First-principles data

According to r2SCAN+rVV10, MoMg₆H₁₂ (space group R3̄) has an energy of formation of -0.22 eV/atom. According to HSE06, with the vacuum from r2SCAN+rVV10, the (110) face of Li₂P₂S₆ (space group C2/m) has an ionisation energy by HSE06 at the most stable face of 6.91 eV and an electron affinity by HSE06 of 4.06 eV. According to r2SCAN+U, AlCoO₃ (space group R3̄) has a density of 5.21 g/cm³ and an energy above competing phases of 47 meV/atom. According to r2SCAN+rVV10, RbBiF6 (space group R-3) has a net moment of 0.00 μB/atom. According to r2SCAN meta-GGA, Lu₂LiCsO₄ (space group R3m) has a density of 7.63 g/cm³ and a cohesive energy of 5.76 eV/atom. At the r2SCAN meta-GGA level, Si: the Si(001) surface with 1 Ga and 3 H added, structure 0bf6cd shows an energy from the start of -0.74 eV. At the VASP (PBEsol) level, a crystal of SnO grown under hydrogen at 10^0 bar, anion share 1 and a temperature of 300 °C, with thallium doping of 10^18.75 per cm³ (remark: hydrogen from H2 or its compound with the anion, whichever gives it the lower chemical potential) shows a log10 of the holes per cm³ of 19.37 and a supersaturation of -0.0162 eV. At the DFT code (PBEsol) level, GaN: GaN with 3 Be and 2 H added, and 3 Ga removed, in charge state −1, structure 73f7b8 shows an energy from the start of -0.41 eV. At the r2SCAN+rVV10 level, KIn3Cl4 (space group P21/m) shows a net moment of 0.00 μB/atom. According to our DFT code (r2SCAN), CuGaS2, doped with 10^16.5 cm⁻³ Mg, grown at 925 °C with anion share 1 and copper share 1 has an acceptor level of 0.0851 eV and a supersaturation of -0.954 eV. At the r2SCAN meta-GGA level, InSnO₅B (space group Cmc2₁) shows a volume of 11.6 Å³/atom. According to VASP (HSE06 on PBE+U geometries), the (C, Si) pair in the Al₆Ga₃₀N₃₆ host has a level above the valence edge of 0.4857 eV, a barrier to hole capture of 0.000566 eV, a luminescence energy of 2.68 eV and a radiative electron capture coefficient of 3.64 10⁻¹³ cm³/s.